Computed values

Calculations on Au at the Si position in 4H-SiC (4H structure, defect on Si_h with net charge -1 and 2 unpaired electrons, carrier scattering not included, 1e20 defects per cm³, mean over crystal directions) with r2SCAN + T-matrix and Boltzmann transport (remark: this method missed its lab check on dopants that give free carriers; the defect's scattering is probably a little low; leaves out scattering by the defect's spin or reorientation; the force constants are rough; sensitive to a small gap between the defect's levels) yield a κph at T = 200 K of 105 W/(m·K), a κph at T = 400 K of 75.5 W/(m·K) and a κph at T = 600 K of 59.8 W/(m·K).